Simulation summary

aminated monoclinic HfO2(001), with 3.8 bridging NH2 and 3.8 bridging OH per nm², reaction O-H* + MoO2Cl2 → O-MoO2Cl* + HCl, 1.06 nm² cell
functional: HSE06-D3(BJ)//r2SCAN+rVV10
remark: r2SCAN+rVV10 missed its lab check on barriers; a lower path may exist; the products lie above the transition state; the saddle may be that of another motion; the slab has a lower form
E_TS − E_IS, with the adsorbed state as initial state (IS): 1.34 eV
transition-state energy referenced to the reactants at infinite separation: -0.80 eV

bare TiN(100) surface, reaction RuCpEt(CO)2 → Ru(C5H5)(CO)2* + Et* (RuCpEt(CO)2 = dicarbonyl(cyclopentadienyl)(ethyl)ruthenium) at a full inhibitor layer of acetylacetone (enol) (bound by Hacac → C5H7O2* + ½ H2; 3.4 per nm²), 1.78 nm² cell
functional: r2SCAN+rVV10
remark: not checked against measurements; from a constrained structure, not a true saddle; its electronic state is in doubt
E_TS − E_IS, with the adsorbed state as initial state (IS): 4.88 eV

bare Ru(10-10) surface, reaction Ru(EtCp)2 → Ru(EtCp)* + EtCp* (Ru(EtCp)2 = bis(ethylcyclopentadienyl)ruthenium) at a full inhibitor layer of aniline (bound by aniline → C6H6N* + ½ H2; 3.3 per nm²), 0.92 nm² cell
functional: r2SCAN+rVV10
remark: not checked against measurements; crowded by its periodic images; from a constrained structure, not a true saddle; r2SCAN+rVV10's magnetism here may be an artefact; the inhibitors move aside, over an unknown barrier
E_TS − E_IS, with the adsorbed state as initial state (IS): 5.85 eV

amorphous TiO2 at an OH density of 4.1 per nm² on which Ru(cymene)(chd) has bound as O-Ru(cymene)(chd·H)* by taking H from a surface O-H*, reaction Ru(cymene)(chd·H)* + H2 → RuH(cymene)(chd·H)* + H* (with that H on an atom that held the fragment, and then RuC16H24 leaves to the gas), 1.46 nm² cell
functional: HSE06-D3(BJ)//r2SCAN+rVV10
remark: not checked against measurements; a lower path may exist; one patch of a glass that a learned potential made
E_TS − E_IS, with the adsorbed state as initial state (IS): 1.12 eV
transition-state energy referenced to the reactants at infinite separation: 1.01 eV

bare cubic TaN(100), distorted, reaction Ta(NMe2)5 → Ta(NMe2)4* + NMe2* (Ta(NMe2)5 = pentakis(dimethylamido)tantalum), 1.54 nm² cell
functional: optB88-vdW//r2SCAN+rVV10
remark: r2SCAN+rVV10 missed its lab check on barriers; a higher saddle may lie on the way; a structure isn't fully relaxed; its electronic state is in doubt; the adsorbed molecule has a nearly broken bond; the ideal slab's distortion is peculiar to this cell; the saddle covers only part of the step; the saddle may be that of another motion
E_TS − E_IS, with the adsorbed state as initial state (IS): 0.13 eV

Si(110) at 1 ML H coverage (one H on every top-layer Si), reaction MoCl5 → MoCl4* + Cl* (opening one of the surface's Si-Si bonds), 1.25 nm² cell
functional: r2SCAN+rVV10
remark: this method missed its lab check on barriers; a higher saddle may lie on the way; a spin crossing wasn't calculated; other bonds change too
E_TS − E_IS, with the adsorbed state as initial state (IS): 1.29 eV
transition-state energy referenced to the reactants at infinite separation: 0.80 eV
largest barrier from a minimum on the path itself: 1.45 eV

Ge(100)-2×1:H, with a single H on every dimer atom, reaction Ge-H* + PH2(tBu) → Ge-PH(tBu)* + H2 (PH2(tBu) = (tert-butyl)phosphine), 1.28 nm² cell
functional: r2SCAN+rVV10
remark: this method missed its lab check on barriers
E_TS − E_IS, with the adsorbed state as initial state (IS): 1.90 eV
transition-state energy referenced to the reactants at infinite separation: 1.55 eV

Cu2O(100) with 5.6 bridging OH per nm² (a model of copper's native oxide), carrying the product of Ru(cymene)(chd) → C16H21Ru* + H* (by C-H scission, and then H2O leaves to the gas, taking the surface's OH with it), reaction Ru(cymene)(C6H7)* + H2 → RuH(C6H7)(cymene·H)*, 1.43 nm² cell
functional: HSE06-D3(BJ)//r2SCAN+rVV10
remark: not checked against measurements; a lower path may exist; the precursor's own reaction is doubtful
E_TS − E_IS, with the adsorbed state as initial state (IS): 1.66 eV
transition-state energy referenced to the reactants at infinite separation: 1.54 eV

disordered RuO2 layer on Ru(0001), with 3.8 OH per nm² (a model of ruthenium's native oxide), carrying the product of O-H* + Ru(tmm)(CO)3 → O-Ru(CO)3(tmm·H)*, reaction Ru(CO)3(tmm·H)* + H2 → RuH(CO)3(tmm·H)* + H* (with that H on an atom that held the fragment), 1.57 nm² cell
functional: optB88-vdW//r2SCAN+rVV10
remark: not checked against measurements; its electronic state is in doubt; one patch of a glass that a learned potential made; the reference surface relaxed to a lower form
E_TS − E_IS, with the adsorbed state as initial state (IS): 1.48 eV
transition-state energy referenced to the reactants at infinite separation: 1.35 eV
reaction energy with the products still adsorbed, referenced to the separated reactants: 0.51 eV

amorphous MoO3 with 4.1 OH per nm² (a model of molybdenum's native oxide), carrying the product of O-H* + Ru(acac)3 → O-Ru(acac)2* + Hacac, reaction Ru(acac)2* + H2 → RuH(acac)* + Hacac, 1.46 nm² cell
functional: rev-vdW-DF2//r2SCAN+rVV10
remark: not checked against measurements; one patch of a glass that a learned potential made; the precursor's own reaction is doubtful
E_TS − E_IS, with the adsorbed state as initial state (IS): 1.49 eV
transition-state energy referenced to the reactants at infinite separation: 1.41 eV
reaction energy with the products still adsorbed, referenced to the separated reactants: 0.11 eV
E(separated products) − E(separated reactants): 1.96 eV
E_des of the gaseous product: 1.84 eV

bare Co(0001) surface, reaction HfCp2Cl2 → C10H9Cl2Hf* + H* (by C-H scission; HfCp2Cl2 = dichlorobis(cyclopentadienyl)hafnium), 0.84 nm² cell
functional: optB88-vdW//r2SCAN+rVV10
remark: r2SCAN+rVV10 missed its lab check on barriers; crowded by its periodic images; the adsorbed molecule has a nearly broken bond
E_TS − E_IS, with the adsorbed state as initial state (IS): 0.86 eV

bare Cu(111) surface, reaction C4H11O3Si* → C4H9* + H2O3Si* at a full inhibitor layer of butyltrihydroxysilane (bound by Si(nBu)(OH)3 → SiC4H11O3* + ½ H2; 5.4 per nm²), 1.48 nm² cell
functional: optB88-vdW//r2SCAN+rVV10
remark: r2SCAN+rVV10 missed its lab check on layers' densities and losses; the reference surface relaxed to a lower form
kinetic barrier: 2.92 eV

amorphous WO3 with 4.1 OH per nm² (a model of tungsten's native oxide), reaction C4H10O3P* + H* → BuPO3H2 at a full inhibitor layer of butylphosphonic acid (bound by BuPO3H2 + OH* → PC4H10O3* + H2O; 1.4 per nm²), 1.46 nm² cell
functional: r2SCAN+rVV10
remark: this method missed its lab check on layers' densities and losses; one patch of a glass that a learned potential made; the reference surface relaxed to a lower form
kinetic barrier: 0.16 eV
energy of reaction to the adsorbed products: 0.15 eV
reaction energy to the separated products: 2.60 eV
E_des of the gaseous product: 2.45 eV

bare W(110) surface, reaction [C11H26NSi]* + Hf(NMe2)4 → NMe2* + [C11H26NSi]Hf(NMe2)3* (Hf(NMe2)4 = tetrakis(dimethylamido)hafnium) at a full inhibitor layer of (dimethylamino)dimethyl(octyl)silane (bound by SiMe2(nOct)(NMe2) → SiC11H26N* + CH3*; 1.3 per nm²), 1.48 nm² cell
functional: rev-vdW-DF2//r2SCAN+rVV10
remark: not checked against measurements; from a constrained structure, not a true saddle; its electronic state is in doubt
E_TS − E_IS, with the adsorbed state as initial state (IS): 2.84 eV

bare Mo(110) surface, reaction C2H5O* → C2H4O + H* at a full inhibitor layer of ethanol (bound by EtOH → C2H5O* + ½ H2; 5.9 per nm²), 1.54 nm² cell
functional: optB88-vdW//r2SCAN+rVV10
remark: r2SCAN+rVV10 missed its lab check on layers' densities and losses; the initial surface has a lower form
kinetic barrier: 0.67 eV
energy of reaction to the adsorbed products: -0.06 eV
reaction energy to the separated products: 1.46 eV

Cl- and NH-capped β-Si3N4(0001) (6.0 and 6.0 sites/nm², respectively), reaction N-H* + HfCl4 → N-HfCl3* + HCl, 1.50 nm² cell
functional: rev-vdW-DF2//r2SCAN+rVV10
remark: r2SCAN+rVV10 missed its lab check on barriers; a lower path may exist
E_TS − E_IS, with the adsorbed state as initial state (IS): 3.60 eV
transition-state energy referenced to the reactants at infinite separation: 3.31 eV

methylated amorphous SiO2 (a model of SiOCH), with 2.8 Si-CH3 and 1.4 OH per nm², carrying the product of O-H* + Mo(PhEt)2 → O-Mo(PhEt)(PhEt·H)*, reaction Mo(PhEt)(PhEt·H)* + H2 → MoH(PhEt)* + PhEt·H2, 1.45 nm² cell
functional: r2SCAN+rVV10
remark: not checked against measurements; a lower path may exist; one patch of a glass that a learned potential made; the precursor's own reaction is doubtful; the slab may have a lower form
E_TS − E_IS, with the adsorbed state as initial state (IS): 0.89 eV
transition-state energy referenced to the reactants at infinite separation: 0.82 eV

hydroxylated hexagonal La2O3(0001), with 10.0 OH per nm², reaction MoCl5 → MoCl4* + Cl* at a full inhibitor layer of butanethiol (bound by BuSH + OH* → C4H9S* + H2O; 5.8 per nm²), 1.20 nm² cell
functional: HSE06-D3(BJ)//r2SCAN+rVV10
remark: not checked against measurements; a structure isn't fully relaxed; a surface atom is drawn up, over an unknown barrier; from a constrained structure, not a true saddle; its electronic state is in doubt; the slab has a lower form; the surface has many forms, and lower ones may exist
E_TS − E_IS, with the adsorbed state as initial state (IS): 3.57 eV

rutile SnO2(110) with 4.7 nm⁻² terminal OH and 4.7 nm⁻² bridging OH, reaction O-H* + MoCl5 → O-MoCl4* + HCl, 1.29 nm² cell
functional: rev-vdW-DF2//r2SCAN+rVV10
remark: r2SCAN+rVV10 missed its lab check on barriers; includes a surface proton's move; other bonds change too; sensitive to the slab's thickness; the saddle may be that of another motion
E_TS − E_IS, with the adsorbed state as initial state (IS): 0.77 eV

bare Pt(111) surface, reaction C4H10O3P* + H2O → BuPO3H2 + OH* at a full inhibitor layer of butylphosphonic acid (bound by BuPO3H2 → PC4H10O3* + ½ H2; 4.8 per nm²), 1.67 nm² cell
functional: optB88-vdW//r2SCAN+rVV10
remark: r2SCAN+rVV10 missed its lab check on layers' densities and losses; a higher saddle may lie on the way
E_TS − E_IS, with the adsorbed state as initial state (IS): 1.65 eV
transition-state energy referenced to the reactants at infinite separation: 1.28 eV

wurtzite CoO(0001) with 5.7 bridging OH per nm² (a model of cobalt's native oxide), carrying the product of Mo(CO)6 → Mo(CO)5* + CO, reaction Mo(CO)5* + H2 → Mo(CO)5(H2) (which leaves the surface), 1.40 nm² cell
functional: r2SCAN+rVV10
remark: not checked against measurements
E_TS − E_IS, with the adsorbed state as initial state (IS): 0.81 eV
transition-state energy referenced to the reactants at infinite separation: 0.68 eV
reaction energy with the products still adsorbed, referenced to the separated reactants: 0.30 eV
E(separated products) − E(separated reactants): 0.92 eV
E_des of the gaseous product: 0.62 eV

H-terminated Si0.5Ge0.5(100)-(2×1) (one H per dimer atom), reaction Ge-H* + MoO2Cl2 → Ge-(MoO2Cl2·H)*, 1.22 nm² cell
functional: rev-vdW-DF2//r2SCAN+rVV10
remark: r2SCAN+rVV10 missed its lab check on barriers; one random arrangement of the alloy
E_TS − E_IS, with the adsorbed state as initial state (IS): 0.86 eV
transition-state energy referenced to the reactants at infinite separation: 0.48 eV

a-Si2N2O with NH2, OH and NH surface densities of 1.7, 3.4 and 3.4 nm⁻², reaction O-H* + Hf(OtBu)4 → O-Hf(OtBu)3* + tBuOH (Hf(OtBu)4 = tetrakis(tert-butoxo)hafnium), 1.18 nm² cell
functional: rev-vdW-DF2//r2SCAN+rVV10
remark: r2SCAN+rVV10 missed its lab check on barriers; a lower, reacted state exists; crowded by its periodic images; its edge-sharing tetrahedra may be unusually reactive; one patch of a glass that a learned potential made; the slab has a lower form
E_TS − E_IS, with the adsorbed state as initial state (IS): 0.32 eV

OH-terminated amorphous Ta2O5 (4.7 OH nm⁻²), reaction MoCp2H2 → MoH(C5H5)2* + H* (MoCp2H2 = bis(cyclopentadienyl)dihydridomolybdenum), 1.27 nm² cell
functional: optB88-vdW//r2SCAN+rVV10
remark: r2SCAN+rVV10 missed its lab check on barriers; one patch of a glass that a learned potential made; the slab has a lower form
E_TS − E_IS, with the adsorbed state as initial state (IS): 1.78 eV
transition-state energy referenced to the reactants at infinite separation: 0.33 eV